Ba4FeTaO8 (Cmmm) by HSE06 => highest Fe on-site moment magnitude within atom-centered spheres 4.04 μB, highest O on-site moment magnitude within atom-centered spheres 0.15 μB
C14H20N6NiS4 (#2) by r²SCAN+rVV10 => mh at 2° to [100] 6.2 m_0